Computed values

* the reaction Ru(C2H5)Cp(CO)2* → Ru(C2H5)(CO)2* + (Cp)* on Ru(0001): harmonic transition-state theory on r²SCAN+rVV10//rev-vdW-DF2 (remark: the same calculation in rev-vdW-DF2 missed its lab check on barriers; DFT didn't follow the whole path) base-10 logarithm of the forward reaction rate constant in s⁻¹ at 200 °C 7.5, base-10 logarithm of the forward reaction rate constant in s⁻¹ at 300 °C 8.5, base-10 logarithm of the forward reaction rate constant in s⁻¹ at 400 °C 9.3, log10 of the backward rate constant in site⁻¹ s⁻¹ at 300 °C and unit coverages -5.3, log10 of the reactive sticking coefficient at 300 °C 0.0
* adsorbate-free (010) face of NiSi (Miller indices referred to the Pnma cell with b shortest), reaction aniline → C6H6N* + H* (by C-H scission), A = 1.13 nm² per cell: r²SCAN+rVV10 (remark: the slab has a lower form) C–H separation at the saddle point for the bond that breaks 1.33 Å, lower bound on the imaginary frequency of the transition state 795 1/cm